TASK predicts that Sc₃P₂Bi (space group P6₃/mmc) has a mean density of states in a window of roughly ±0.4 eV centred on E_F of 0.332 states/eV per atom.
HSE12s predicts that Ga₇P₂N₄Sb (space group R3m) has a mean density of states in a window of roughly ±0.4 eV centred on E_F of 0.097 states/eV per atom.